DFT results

At the PET-OMat-S (machine-learned potential) level, tetragonal Pd-Ni-Ga compound PdNi₂Ga (P4/mmm) (under biaxial strain of +1.6% in the (110) plane, other dimensions fixed) shows an energy relative to the unstrained cell of 7.307 meV/atom and a mean in-plane stress, positive in tension of 5.527 GPa.